Relaxed structures from a DFT study of an O vacancy near the interface of Al2SiO5 on GaN(0001)

They can include metastable forms and reference structures, such as a clean host or a free molecule. Learned potentials proposed many of the starting structures, and made any amorphous part.

A periodic cell (Al30Ga75H4N75O75Si15, charge +2), relaxed in r2SCAN:
274
Lattice="11.4785 0 0 -0.4415 11.47 0 0.5053 -0.5656 23.5528" pbc="T T T"
N 3.602 0.86 0.029
N 8.982 2.411 0.002
N 10.29 7.764 0.029
N 7.256 8.538 0.04
N 0.997 10.059 0.036
N 0.496 1.593 0.061
N 2.726 3.898 0.054
N 8.093 5.476 0.053
N 9.393 10.803 0.09
Ga 8.458 0.623 0.549
Ga 5.398 1.436 0.482
Ga 7.593 3.675 0.584
Ga 4.534 4.45 0.551
Ga 1.434 5.224 0.608
Ga 9.893 5.937 0.609
Ga 6.723 6.765 0.625
Ga 3.654 7.451 0.553
Ga 0.59 8.254 0.641
Ga 5.864 9.761 0.58
Ga 2.811 10.498 0.612
Ga 2.265 2.135 0.69
Ga 10.733 2.927 0.695
Ga 8.959 9.007 0.722
Ga -0.319 11.313 0.73
N 8.476 0.632 2.513
N 5.41 1.408 2.467
N 7.607 3.7 2.534
N 4.526 4.454 2.527
N 3.627 7.508 2.531
N 5.856 9.835 2.537
N 2.304 2.152 2.616
N 10.709 2.933 2.625
N 1.436 5.249 2.564
N 9.837 5.991 2.566
N 6.735 6.764 2.578
N 0.57 8.283 2.58
N 8.961 9.051 2.64
N 2.763 10.574 2.566
N -0.336 11.333 2.647
Ga 6.717 0.145 3.187
Ga 3.655 0.886 3.199
Ga 8.922 2.422 3.191
Ga 5.84 3.188 3.171
Ga 2.763 3.959 3.189
Ga 11.155 4.728 3.229
Ga 8.06 5.488 3.196
Ga 4.96 6.241 3.175
Ga 1.889 7.016 3.232
Ga 10.285 7.77 3.24
Ga 7.17 8.551 3.215
Ga 4.087 9.295 3.183
Ga 1.008 10.066 3.248
Ga 9.363 10.846 3.245
Ga 0.546 1.652 3.272
N 6.725 0.163 5.148
N 8.929 2.441 5.149
N 5.838 3.212 5.131
N 4.951 6.272 5.135
N 4.076 9.331 5.149
N 3.637 0.911 5.162
N 0.542 1.672 5.219
N 2.746 3.973 5.154
N 11.146 4.743 5.178
N 8.056 5.507 5.154
N 1.87 7.045 5.183
N 10.272 7.811 5.192
N 7.165 8.576 5.171
N 0.989 10.098 5.201
N 9.371 10.868 5.193
Ga 8.489 0.67 5.812
Ga 5.396 1.437 5.786
Ga 2.316 2.193 5.815
Ga 10.69 2.96 5.803
Ga 7.605 3.719 5.776
Ga 4.513 4.494 5.772
Ga 1.435 5.258 5.803
Ga 9.822 6.025 5.799
Ga 6.713 6.783 5.773
Ga 3.644 7.551 5.8
Ga 0.556 8.323 5.846
Ga 8.932 9.082 5.819
Ga 5.832 9.849 5.799
Ga 2.758 10.601 5.826
Ga 11.576 -0.111 5.855
N 5.383 1.463 7.738
N 7.605 3.737 7.736
N 4.498 4.518 7.73
N 6.702 6.803 7.727
N 11.559 -0.092 7.834
N 8.502 0.69 7.772
N 2.3 2.209 7.793
N 10.691 2.983 7.764
N 1.428 5.289 7.758
N 9.827 6.056 7.753
N 3.637 7.574 7.754
N 0.557 8.366 7.812
N 8.931 9.106 7.786
N 5.823 9.877 7.761
N 2.741 10.621 7.801
Ga 8.045 5.541 8.322
Ga 6.721 0.206 8.359
Ga 3.639 0.931 8.409
Ga 0.518 1.705 8.409
Ga 8.931 2.477 8.401
Ga 5.822 3.255 8.352
Ga 2.744 4.015 8.383
Ga 11.144 4.77 8.37
Ga 4.941 6.294 8.391
Ga 1.882 7.073 8.406
Ga 10.267 7.842 8.41
Ga 7.151 8.585 8.368
Ga 4.066 9.339 8.434
Ga 0.987 10.148 8.494
Ga 9.344 10.878 8.474
N 6.718 0.26 10.293
N 5.806 3.291 10.302
N 11.147 4.788 10.332
N 8.056 5.573 10.257
N 7.132 8.59 10.31
N 3.633 0.949 10.389
N 0.492 1.725 10.393
N 8.937 2.511 10.383
N 2.72 4.037 10.36
N 4.927 6.294 10.357
N 1.881 7.098 10.354
N 10.289 7.862 10.383
N 4.063 9.336 10.405
N 0.975 10.207 10.537
N 9.303 10.891 10.498
Ga 5.403 1.499 10.924
Ga 2.281 2.236 10.876
Ga 7.58 3.818 10.865
Ga 9.808 6.069 10.87
Ga 6.701 6.806 10.899
Ga 5.842 9.912 10.891
Ga 8.424 0.752 11.047
Ga 10.689 3.042 10.997
Ga 4.49 4.538 10.985
Ga 1.415 5.336 10.954
Ga 0.58 8.366 10.994
Ga 11.49 -0.018 11.101
Ga 3.64 7.555 11.113
Ga 8.87 9.05 11.055
Ga 2.816 10.636 11.122
H 8.805 8.698 12.57
O 6.121 10.372 12.595
O 7.517 3.886 12.718
O 9.743 5.741 12.732
O 6.813 6.481 12.707
O 5.453 1.858 12.792
O 2.255 2.158 12.761
O 11.109 3.24 12.933
O 4.154 4.223 12.87
O 1.122 5.583 12.852
O 3.55 7.151 12.91
O 1.008 8.311 12.852
O 3.321 10.587 12.915
O 11.134 0.484 13.008
O 8.366 1.192 12.97
Al 7.064 2.346 13.492
Al 3.9 2.376 13.531
Al 11.107 4.924 13.492
Al 8.139 5.458 13.511
Al 0.661 1.917 13.566
Al 2.043 6.859 13.722
Al 9.567 0.305 13.98
Si 6.425 10.207 14.124
O 8.117 10.287 14.222
Al 6.305 7.121 14.299
Si 0.502 8.985 14.262
Si 4.189 4.884 14.373
O 10.419 9.062 14.392
Si 2.869 10.902 14.398
O 1.294 10.401 14.473
O 3.478 1.035 14.685
O 8.099 7.06 14.669
Al 8.773 8.697 14.724
O 6 8.755 14.671
O 5.445 5.712 14.849
O 8.714 4.479 14.875
O 2.831 5.631 15
O 6.342 -0.122 15.104
O 6.826 2.619 15.143
O 3.963 3.387 15.11
O 1.034 7.681 15.163
O 0.968 1.932 15.287
O 11.162 5.293 15.295
O 10.044 0.777 15.605
O 3.534 10.311 15.818
Si 9.726 4.747 16.026
Al 0.585 0.54 16.312
Al 3.235 2.035 16.259
Al 11.467 6.8 16.48
O 8.524 8.92 16.479
Al 5.546 -0.263 16.641
O 0.066 10.315 16.644
Si 6.393 2.556 16.659
O 5.035 1.578 16.824
O 10.167 3.337 16.756
Al 2.68 5.21 16.758
O 9.568 6.1 16.95
O 2.347 0.656 17.071
Al 9.438 1.524 17.105
O 2.177 3.502 17.106
O 7.609 1.649 17.435
O 6.289 3.959 17.403
O 1.382 6.203 17.38
O 6.621 6.852 17.36
Al 2.652 10.557 17.403
Al 0.431 3.1 17.521
Al 8.308 7.341 17.467
O 6.455 10.256 17.606
O 3.822 6.357 17.678
O 10.961 8.002 17.654
O 11.359 1.363 17.812
Si 8.039 9.828 17.785
O 1.853 9.059 18.048
Si 0.149 9.409 17.958
O 9.319 -0.252 18.11
O 4.162 10.823 18.224
Si 5.336 6.825 18.33
Al 2.365 7.318 18.444
O 8.169 8.578 18.801
O 11.334 3.945 18.955
O 4.889 8.257 18.962
O 9.372 2.057 19.121
Al 6.756 4.322 19.083
O 8.547 4.529 19.141
Al 10.69 0.272 19.225
Al 5.405 9.981 19.153
O 11.18 10.284 19.208
Al 7.602 1.514 19.347
Si 9.834 3.665 19.501
O 5.679 5.696 19.474
O 6.357 2.683 19.658
O 7.096 -0.075 19.931
O 2.037 6.894 20.03
O 10.716 0.791 20.982
O 5.341 9.898 21.022
O 10.195 3.51 21.128
O 9.369 7.202 21.246
O 1.803 -0.469 21.295
O 7.82 1.875 21.287
O 1.47 2.474 21.285
O 6.705 4.411 21.305
O 2.344 4.652 21.276
O 4.669 2.528 21.379
O 11.688 5.882 21.414
O 4.08 6.602 21.414
O 6.333 7.501 21.362
O 0.238 8.543 21.424
O 2.925 8.913 21.368
O 8.071 9.787 21.363
Si 6.305 2.818 21.469
Al 5.704 5.857 21.485
Si 2.456 6.281 21.463
Si 6.75 10.674 21.469
Al 0.487 4.12 21.57
Al 4.603 8.373 21.629
Al 9.52 1.946 21.73
Al 7.945 8.072 21.688
Al 0.894 0.893 21.757
Al 3.103 3.129 21.754
Si 10.86 7.207 21.814
Si 1.519 9.492 21.815
H 4.042 0.288 22.561
H 8.566 4.928 22.585
H 9.896 10.176 22.622
N 7.171 -0.42 23.236
N 2.334 6.449 23.331
N 6.371 2.633 23.357
N 11.696 4.08 23.496
N 5.509 5.648 23.478
N 4.631 8.67 23.529

A periodic cell (Al30Ga75H4N75O75Si15), relaxed in r2SCAN:
274
Lattice="11.4785 0 0 -0.4415 11.47 0 0.5053 -0.5656 23.5528" pbc="T T T"
N 3.585 0.954 0.032
N 1 10.166 0.036
N 0.461 1.69 0.052
N 2.684 3.996 0.086
N 8.072 5.582 0.067
N 10.284 7.868 0.064
N 7.244 8.645 0.052
N 9.385 10.898 0.078
Ga 8.463 0.754 0.494
Ga 5.382 1.53 0.495
Ga 7.562 3.76 0.528
Ga 3.632 7.566 0.512
Ga 10.678 3.028 0.638
Ga 4.503 4.544 0.573
Ga 1.417 5.335 0.63
Ga 9.867 6.035 0.614
Ga 6.686 6.858 0.606
Ga 0.588 8.36 0.649
Ga 5.844 9.861 0.557
Ga 2.823 10.58 0.583
Ga 2.238 2.221 0.681
Ga 8.942 9.107 0.724
Ga -0.326 11.405 0.713
N 8.476 0.708 2.481
N 5.398 1.465 2.482
N 7.6 3.759 2.507
N 3.615 7.582 2.527
N 5.849 9.899 2.53
N 2.292 2.211 2.612
N 10.689 2.998 2.59
N 4.509 4.516 2.552
N 1.426 5.316 2.585
N 9.825 6.058 2.573
N 6.724 6.829 2.575
N 0.563 8.353 2.588
N 8.952 9.119 2.643
N 2.759 10.637 2.554
N -0.342 11.397 2.635
Ga 6.718 0.205 3.163
Ga 3.646 0.943 3.19
Ga 0.529 1.718 3.246
Ga 8.91 2.487 3.169
Ga 5.835 3.248 3.154
Ga 2.751 4.016 3.188
Ga 11.143 4.785 3.211
Ga 8.044 5.543 3.174
Ga 4.945 6.309 3.158
Ga 1.888 7.083 3.229
Ga 10.278 7.834 3.231
Ga 7.159 8.61 3.198
Ga 4.081 9.357 3.169
Ga 1.008 10.133 3.232
Ga 9.355 10.916 3.223
N 6.729 0.192 5.132
N 8.929 2.472 5.132
N 5.84 3.241 5.121
N 8.053 5.533 5.139
N 4.95 6.302 5.126
N 4.077 9.36 5.142
N 3.636 0.94 5.157
N 0.542 1.703 5.199
N 2.746 3.999 5.154
N 11.147 4.769 5.163
N 1.873 7.074 5.181
N 10.274 7.839 5.182
N 7.164 8.603 5.159
N 0.993 10.13 5.187
N 9.372 10.898 5.175
Ga 11.579 -0.084 5.831
Ga 8.491 0.697 5.791
Ga 5.4 1.463 5.77
Ga 2.316 2.218 5.806
Ga 10.691 2.986 5.785
Ga 7.604 3.745 5.761
Ga 4.515 4.521 5.76
Ga 1.436 5.283 5.791
Ga 9.822 6.047 5.777
Ga 6.712 6.807 5.759
Ga 3.648 7.577 5.792
Ga 0.561 8.35 5.828
Ga 8.932 9.107 5.797
Ga 5.835 9.875 5.782
Ga 2.761 10.625 5.814
N 8.511 0.684 7.747
N 5.395 1.459 7.725
N 10.702 2.976 7.744
N 7.611 3.731 7.722
N 4.509 4.513 7.718
N 1.441 5.28 7.745
N 9.839 6.044 7.727
N 6.71 6.794 7.714
N 3.649 7.565 7.745
N 5.833 9.87 7.743
N 11.574 -0.1 7.807
N 2.312 2.204 7.785
N 0.573 8.358 7.788
N 8.94 9.092 7.76
N 2.753 10.612 7.787
Ga 6.732 0.193 8.341
Ga 5.828 3.25 8.349
Ga 8.058 5.534 8.306
Ga 3.653 0.918 8.395
Ga 0.528 1.693 8.39
Ga 8.942 2.468 8.377
Ga 2.759 4.01 8.382
Ga 11.158 4.761 8.355
Ga 4.949 6.281 8.395
Ga 1.894 7.062 8.398
Ga 10.285 7.825 8.381
Ga 7.158 8.574 8.353
Ga 4.078 9.326 8.427
Ga 9.356 10.863 8.436
Ga 0.999 10.13 8.476
N 8.082 5.537 10.235
N 6.741 0.215 10.271
N 8.957 2.471 10.349
N 5.82 3.257 10.298
N 11.174 4.745 10.31
N 1.901 7.054 10.338
N 10.324 7.809 10.332
N 7.144 8.552 10.291
N 3.658 0.904 10.373
N 0.511 1.678 10.369
N 2.747 4.003 10.357
N 4.941 6.252 10.356
N 4.08 9.293 10.388
N 9.323 10.84 10.437
N 0.993 10.154 10.506
Ga 2.306 2.198 10.848
Ga 7.601 3.781 10.845
Ga 5.431 1.455 10.906
Ga 9.836 6.03 10.859
Ga 6.721 6.763 10.892
Ga 5.858 9.87 10.892
Ga 8.46 0.699 10.999
Ga 10.707 2.999 10.968
Ga 4.511 4.501 11.038
Ga 1.437 5.297 10.962
Ga 0.6 8.31 11.001
Ga 8.902 8.994 11.017
Ga 11.506 -0.085 11.05
Ga 3.648 7.512 11.125
Ga 2.827 10.585 11.108
H 8.905 8.585 12.488
O 6.047 10.344 12.6
O 2.279 2.047 12.717
O 7.573 3.786 12.69
O 9.792 5.648 12.701
O 6.822 6.344 12.669
O 5.503 1.75 12.782
O 1.026 8.198 12.828
O 8.427 1.068 12.905
O 11.133 3.13 12.897
O 4.185 4.092 12.9
O 1.163 5.464 12.853
O 3.566 7.055 12.898
O 3.266 10.444 12.898
O 11.15 0.341 12.953
Al 7.142 2.231 13.434
Al 0.67 1.772 13.466
Al 3.932 2.227 13.516
Al 11.138 4.814 13.495
Al 8.187 5.382 13.498
Al 2.139 6.653 13.813
Al 9.575 0.121 13.928
O 8.172 10.076 14.048
Si 6.479 10.037 14.085
Al 6.313 6.957 14.281
Si 0.518 8.788 14.259
O 10.436 8.849 14.362
Si 2.868 10.737 14.405
Si 4.19 4.712 14.453
O 3.446 0.876 14.64
O 8.103 6.944 14.62
O 5.976 8.594 14.57
O 1.317 10.187 14.565
O 8.803 4.372 14.812
O 5.511 5.509 14.825
Al 8.808 8.549 14.848
O 7.065 2.372 15.102
O 3.877 3.175 15.094
O 2.888 5.487 15.055
O 6.528 -0.34 15.164
O 1.014 1.665 15.17
O 1.072 7.495 15.156
O 11.234 5.117 15.287
O 10.065 0.641 15.559
O 3.608 10.206 15.803
Al 2.714 1.934 16.015
Si 9.772 4.641 16.003
Al 0.446 0.373 16.297
O 8.576 9.113 16.432
Al 0.127 6.574 16.528
Si 6.474 2.365 16.567
O 11.302 10.176 16.66
Al 5.207 11.046 16.656
O 5.251 1.328 16.803
O 10.12 3.224 16.784
O 9.662 5.987 16.916
O 2.219 0.481 17.014
O 1.86 3.26 17.022
Al 9.421 1.349 17.067
Al 2.89 4.817 17.143
O 6.246 3.82 17.164
O 1.558 6 17.419
Al 2.713 10.503 17.367
O 7.714 1.655 17.508
Al 11.723 3.043 17.693
O 3.953 6.926 17.683
O 11.162 7.783 17.729
O 6.735 6.835 17.763
Si 8.114 9.652 17.834
O 6.511 10.106 17.76
O 11.209 1.276 17.87
Si 0.155 9.281 17.936
O 1.857 9.061 17.958
O 9.304 -0.319 18.221
Al 8.456 6.73 18.231
O 4.183 10.743 18.23
Al 2.363 7.32 18.367
Al 5.214 4.101 18.549
Si 5.342 6.995 18.557
O 8.469 8.444 18.857
O 11.31 4.046 19.039
O 11.232 10.123 19.235
Al 10.71 0.059 19.258
O 8.869 5.326 19.28
Al 5.456 10.13 19.265
Al 7.459 1.804 19.362
O 9.126 2.557 19.415
O 5.081 8.373 19.429
O 5.348 5.643 19.545
O 6.119 2.9 19.619
Si 9.784 4.08 19.618
O 7.064 0.122 19.944
O 2.071 7.017 20.008
O 10.661 0.893 20.879
O 5.322 10.122 21.14
O 10.162 3.802 21.241
O 1.731 -0.345 21.294
O 7.634 2.014 21.311
O 1.397 2.599 21.312
O 2.317 4.763 21.299
O 9.384 7.339 21.308
O 2.929 9.078 21.344
O 8.021 9.904 21.329
O 4.583 2.624 21.428
O 0.269 6.044 21.444
O 6.368 7.515 21.396
Al 9.418 2.151 21.5
Si 6.208 2.979 21.476
O 6.688 4.511 21.505
Al 5.66 5.904 21.473
Si 2.418 6.398 21.455
O 4.045 6.719 21.502
Al 4.626 8.474 21.475
O 0.239 8.665 21.467
Si 6.745 10.867 21.489
Al 0.462 4.26 21.605
Al 0.811 1.014 21.744
Al 7.933 8.183 21.698
Al 3.033 3.239 21.79
Si 1.522 9.62 21.808
Si 10.871 7.338 21.855
H 4.047 0.389 22.564
H 8.538 5.035 22.599
H 9.899 10.253 22.612
N 7.188 -0.299 23.266
N 9.461 1.96 23.406
N 6.305 2.721 23.411
N 2.306 6.553 23.356
N 11.685 4.2 23.525
N 5.465 5.741 23.528
N 4.63 8.768 23.484

A periodic cell (Al30Ga75H4N75O75Si15, charge +1, net moment 1 μB), relaxed in r2SCAN:
274
Lattice="11.4785 0 0 -0.4415 11.47 0 0.5053 -0.5656 23.5528" pbc="T T T"
N 3.621 0.84 0.009
N 0.521 1.568 0.048
N 2.758 3.874 0.047
N 8.121 5.465 0.034
N 10.311 7.746 0.017
N 7.275 8.532 0.012
N 1.013 10.035 0.022
N 9.409 10.787 0.059
Ga 8.473 0.613 0.513
Ga 5.42 1.425 0.456
Ga 4.564 4.435 0.539
Ga 7.617 3.663 0.566
Ga 1.466 5.199 0.606
Ga 9.919 5.919 0.6
Ga 6.751 6.756 0.61
Ga 3.681 7.432 0.556
Ga 0.61 8.231 0.632
Ga 5.884 9.75 0.563
Ga 2.829 10.479 0.601
Ga 2.288 2.114 0.681
Ga 10.756 2.901 0.686
Ga 8.977 8.992 0.702
Ga -0.304 11.291 0.715
N 5.428 1.396 2.444
N 8.493 0.619 2.484
N 7.626 3.688 2.518
N 4.548 4.443 2.515
N 3.648 7.492 2.526
N 5.874 9.821 2.52
N 2.322 2.136 2.604
N 10.727 2.917 2.614
N 1.457 5.233 2.558
N 9.856 5.976 2.556
N 6.756 6.753 2.563
N 0.588 8.264 2.569
N 8.978 9.036 2.621
N 2.78 10.557 2.552
N -0.32 11.315 2.631
Ga 6.735 0.132 3.168
Ga 3.676 0.871 3.185
Ga 8.937 2.406 3.176
Ga 5.86 3.174 3.159
Ga 2.786 3.943 3.182
Ga 11.174 4.713 3.22
Ga 8.078 5.474 3.188
Ga 4.984 6.227 3.171
Ga 1.909 7.001 3.228
Ga 10.3 7.756 3.232
Ga 7.188 8.539 3.206
Ga 4.107 9.282 3.177
Ga 1.025 10.05 3.237
Ga 9.377 10.832 3.229
Ga 0.564 1.635 3.26
N 6.739 0.147 5.132
N 3.652 0.897 5.145
N 8.941 2.429 5.136
N 5.853 3.2 5.122
N 2.764 3.962 5.146
N 8.069 5.497 5.147
N 4.971 6.261 5.13
N 4.094 9.316 5.143
N 0.558 1.659 5.204
N 11.16 4.733 5.169
N 1.889 7.033 5.178
N 10.285 7.797 5.184
N 7.18 8.562 5.162
N 1.004 10.085 5.188
N 9.384 10.852 5.177
Ga 11.588 -0.124 5.841
Ga 8.503 0.655 5.798
Ga 5.41 1.421 5.771
Ga 2.332 2.18 5.803
Ga 10.706 2.947 5.789
Ga 7.619 3.71 5.769
Ga 4.529 4.486 5.769
Ga 1.45 5.246 5.795
Ga 9.834 6.013 5.796
Ga 6.73 6.774 5.777
Ga 3.663 7.538 5.801
Ga 0.569 8.31 5.836
Ga 8.943 9.069 5.817
Ga 5.85 9.835 5.797
Ga 2.773 10.588 5.815
N 5.39 1.448 7.723
N 10.704 2.975 7.749
N 7.613 3.732 7.737
N 4.509 4.519 7.732
N 6.716 6.799 7.738
N 11.567 -0.101 7.819
N 8.513 0.675 7.758
N 2.31 2.201 7.779
N 1.436 5.281 7.75
N 9.83 6.045 7.756
N 3.655 7.56 7.76
N 0.565 8.354 7.803
N 8.936 9.093 7.789
N 5.839 9.86 7.764
N 2.753 10.61 7.789
Ga 6.732 0.194 8.348
Ga 5.823 3.238 8.332
Ga 8.049 5.537 8.336
Ga 3.643 0.922 8.399
Ga 0.529 1.695 8.397
Ga 8.946 2.462 8.375
Ga 2.751 4.005 8.373
Ga 11.153 4.76 8.36
Ga 4.964 6.289 8.414
Ga 1.894 7.065 8.396
Ga 10.276 7.832 8.405
Ga 7.163 8.575 8.397
Ga 4.076 9.332 8.432
Ga 0.996 10.14 8.48
Ga 9.357 10.865 8.469
N 6.728 0.252 10.281
N 5.795 3.27 10.282
N 11.155 4.782 10.327
N 8.051 5.563 10.291
N 1.892 7.094 10.346
N 3.627 0.944 10.384
N 0.496 1.72 10.383
N 8.951 2.495 10.357
N 2.722 4.031 10.353
N 4.964 6.292 10.405
N 10.296 7.847 10.382
N 7.146 8.58 10.361
N 4.07 9.332 10.402
N 0.979 10.203 10.518
N 9.315 10.877 10.503
Ga 7.574 3.774 10.798
Ga 5.397 1.478 10.912
Ga 2.277 2.232 10.878
Ga 1.423 5.336 10.943
Ga 9.819 6.058 10.867
Ga 5.844 9.913 10.901
Ga 8.437 0.742 11.026
Ga 10.695 3.034 10.981
Ga 4.489 4.526 10.971
Ga 6.726 6.805 10.996
Ga 0.589 8.367 10.972
Ga 11.503 -0.02 11.101
Ga 3.646 7.557 11.116
Ga 8.898 9.041 11.078
Ga 2.812 10.631 11.107
H 8.873 8.66 12.6
O 5.983 10.457 12.6
O 7.478 3.799 12.663
O 9.736 5.715 12.743
O 5.414 1.845 12.785
O 2.219 2.193 12.778
O 1.116 5.606 12.842
O 0.983 8.347 12.843
O 11.081 3.256 12.93
O 4.139 4.234 12.855
O 6.993 6.543 12.852
O 3.523 7.162 12.905
O 3.261 10.608 12.912
O 11.127 0.517 13.009
O 8.37 1.189 12.95
Al 8.133 5.277 13.397
Al 7.03 2.271 13.469
Al 3.876 2.404 13.522
Al 11.126 4.931 13.489
Al 0.626 1.951 13.585
Al 2.025 6.883 13.719
Al 9.565 0.29 13.956
Si 6.35 10.206 14.104
O 8.047 10.315 14.116
Si 0.492 9.031 14.244
Si 4.189 4.908 14.353
O 10.427 9.232 14.435
O 1.224 10.492 14.445
Si 2.822 10.952 14.387
Al 6.412 7.106 14.488
O 5.947 8.74 14.605
O 3.445 1.082 14.69
O 5.465 5.694 14.821
Al 8.791 8.855 14.762
O 8.608 4.568 14.903
O 2.829 5.65 14.982
O 6.287 -0.166 15.143
O 6.882 2.556 15.125
O 4.008 3.409 15.093
O 8.129 7.239 15.063
O 0.982 7.699 15.136
O 0.812 2.023 15.341
O 11.15 5.244 15.29
O 10.061 0.619 15.62
O 3.435 10.325 15.803
Si 9.691 4.733 16.017
Al 0.618 0.516 16.288
Al 3.334 2.103 16.292
Al 11.433 6.789 16.496
O 8.532 9.194 16.466
Si 6.456 2.539 16.646
Al 5.451 -0.285 16.665
O 10.084 3.265 16.652
Al 2.649 5.231 16.736
O 5.074 1.596 16.837
O 0.524 10.333 16.788
O 9.586 6.085 16.948
O 2.205 3.526 17.032
O 2.372 0.804 17.057
Al 9.45 1.463 17.084
O 6.473 6.935 17.132
Al 8.2 7.39 17.082
Al 0.439 3.017 17.289
O 7.642 1.622 17.428
O 6.392 3.962 17.355
O 1.384 6.253 17.372
Al 2.451 10.573 17.351
O 10.915 8.076 17.552
O 3.819 6.278 17.675
O 6.361 10.261 17.681
O 11.324 1.291 17.757
Si 7.96 9.825 17.853
Si 0.211 9.353 18.053
O 9.233 -0.265 18.231
O 1.874 8.991 18.219
O 4.013 10.797 18.191
Si 5.327 6.819 18.252
Al 2.441 7.293 18.488
O 8.063 8.438 18.66
O 11.369 3.876 18.756
O 4.77 8.21 18.916
Al 6.838 4.331 19.047
O 9.42 2.019 19.114
O 8.619 4.484 19.115
Al 5.244 9.951 19.132
Al 10.655 0.277 19.236
O 11.109 10.261 19.212
Al 7.635 1.51 19.338
Si 9.921 3.63 19.421
O 5.799 5.741 19.392
O 6.396 2.702 19.623
O 7.012 -0.007 19.974
O 2.037 6.816 20.043
O 10.745 0.772 20.992
O 10.304 3.485 21.05
O 5.31 9.86 20.981
O 9.382 7.203 21.235
O 1.826 -0.509 21.272
O 7.873 1.932 21.263
O 1.516 2.439 21.282
O 4.708 2.531 21.35
O 6.736 4.422 21.275
O 2.363 4.622 21.299
O 8.042 9.773 21.276
Si 6.346 2.824 21.435
O 11.669 5.838 21.41
O 4.115 6.557 21.383
O 6.338 7.501 21.353
O 0.253 8.51 21.401
O 2.93 8.846 21.366
Si 6.719 10.658 21.427
Al 5.744 5.852 21.475
Si 2.496 6.249 21.471
Al 0.53 4.096 21.587
Al 4.616 8.336 21.629
Al 0.927 0.863 21.742
Al 9.567 1.964 21.703
Al 3.139 3.1 21.748
Al 7.955 8.068 21.654
Si 10.87 7.177 21.8
Si 1.532 9.454 21.803
H 4.057 0.267 22.541
H 8.597 4.925 22.565
H 9.925 10.161 22.591
N 7.178 -0.44 23.196
N 6.398 2.625 23.331
N 2.363 6.428 23.324
N 9.515 1.84 23.53
N 11.725 4.057 23.498
N 5.538 5.637 23.465
N 4.649 8.65 23.519
